Calculated properties

With PBEsol+D3, we obtain for Cs3AuBr2 (space group I4/mmm, #139) a calculated band gap of 2.5 eV. With HSE06, we obtain for Pb3STeSe (space group Cmcm) a calculated band gap of 0.7 eV. With PBEsol, we obtain for KSmSe2 (space group R-3m) (at 0.5 GPa) a calculated band gap of 0.0 eV. Calculations on Na2LiCe3S6 (space group C2/m) with PBEsol yield a calculated band gap of 0.0 eV. Calculations on V2WMo (space group Fm-3m) with LAK yield a calculated band gap of 0.0 eV. Calculations on V2MoCr (space group F-43m, #216) (under biaxial strain of +3% in the (001) plane) with HSE12s yield a calculated band gap of 0.0 eV. With r2SCAN, we obtain for Sn3Ge3Se3STe2 (space group Cm, #8) a calculated band gap of 0.3 eV. With vdW-DF-cx, we obtain for ordered In0.8Al0.2P0.6Sb0.4 (space group Imm2, #44) (external pressure of 6 GPa) a calculated band gap of 0.5 eV. With evGW0@r²SCAN, we obtain for MgSe (space group P4_2/mnm, #136) a calculated band gap of 4.5 eV. As measured, MgSe (zinc blende, F-43m) has a band gap of 4.05 eV (300 K). Calculations on MnSeF (space group P3m1, #156) (+0.75% [11-20]/[1-100] shear strain) with HSEsol yield a calculated band gap of 0.0 eV. With DD-r²SCANH, we obtain for SrH2PbO2BrCl (space group Cm, #8) a calculated band gap of 5.6 eV. With B1WC, we obtain for zinc-blende GeC (space group F-43m, #216) a calculated band gap of 2.5 eV. Calculations on CaGeO3 perovskite (space group Pnma) (+1% uniaxial strain along [001]) with HISS yield a calculated band gap of 4.8 eV. Calculations on Zr4CuZn (space group P4/mmm, #123) with OFR2 yield a calculated band gap of 0.0 eV. Calculations on AgBO2 (space group C2/c, #15) with r²SCANh yield a calculated band gap of 2.8 eV. Calculations on ScTlGeBr6 (space group P312) (on the lattice of ScTlGeCl6) with CAM-B3LYP yield a calculated band gap of 5.8 eV. With LC-ωPBE, we obtain for HfSn2O6 (space group P-31m, #162) (under uniaxial strain of -1.2% in the [0001] direction) a calculated band gap of 10.6 eV. Calculations on Ag3AuS2 (space group R-3m, #166) with HSEsol yield a calculated band gap of 2.6 eV. Calculations on Li3CoO4 (space group Cmmm, #65) with HISS (remark: not the ground state) yield a calculated band gap of 1.8 eV. With PBEsol, we obtain for ordered BaRhSi1.5Ge1.5 (space group C2, #5) a calculated band gap of 0.0 eV. Calculations on Hf4InC2Se (space group P-6m2, #187) with TASK yield a calculated band gap of 0.0 eV. With PBEsol, we obtain for MgAlB4 (space group Immm) a calculated band gap of 0.0 eV. As measured, MgAlB4 (phase not stated) has a band gap of 0 eV (a metal, no gap). With PBEsol, we obtain for ordered Cd0.4Zn0.6Te (space group I-4m2, #119) (+2.4% [100]/[001] shear strain) a calculated band gap of 0.9 eV. Experiment gives Cd0.4Zn0.6Te (alloy, zinc blende, F-43m) an optical gap of 1.7 eV (film, direct; thermally evaporated, annealed at 400 C in Ar, UV-VIS-NIR spectroscopy). Calculations on Ba2SrGa2O6 (space group C2/m, #12) with HSE06 yield a calculated band gap of 4.1 eV. With r2SCAN, we obtain for AlB2P2As (space group Imm2) (at 7.5 GPa) a calculated band gap of 0.4 eV. With AM05, we obtain for CaZn7O8 (space group P3m1, #156) ((10-10) biaxial strain, ε∥ = +2.25%, ε⊥ = 0) a calculated band gap of 1.0 eV. With GW (G₀W₀@r²SCAN), we obtain for InHCl (space group I4/mmm, #139) (external pressure of 6 GPa) a calculated band gap of 3.3 eV. Calculations on Ta2ZnAl (space group Amm2, #38) with HISS yield a calculated band gap of 0.0 eV. Calculations on Ba2Sc2P2N (space group I4/mmm, #139) with LDA yield a calculated band gap of 0.0 eV. Calculations on YAgSe2 (space group P2/m, #10) (at the lattice parameters of YAgS2) with rev-vdW-DF2 yield a calculated band gap of 1.1 eV. Calculations on SrAs3 (space group C2/m, #12) with PBEsol (remark: doubtful: the gap is so narrow that the bands may be crossed or inverted) yield a calculated band gap of 0.0 eV. Calculations on ZnSiBi2 (space group I-42d) with vdW-DF-cx yield a calculated band gap of 0.0 eV.